Calculated properties

Sc2MgC (space group R-3m) was studied in r²SCAN, where its shear modulus μ equals 44.0 GPa, its Young modulus equals 108 GPa, its Poisson ratio (ν) equals 0.23, its ρ equals 2.72 g/cm^3, its K equals 66.4 GPa and its universal anisotropic index equals 1.5.